PBE+D3(BJ) predicts that TaMoS4 (space group P-6m2) has a density of states within about 0.2 eV of the Fermi level of 0.386 states/eV per atom, a shear modulus (Hill average) of 36.87 GPa, a Young's modulus (Hill average) of 92.09 GPa, an elastic constant C11 of 213.3 GPa, an elastic constant C12 of 61.84 GPa and an elastic constant C13 of 8.77 GPa.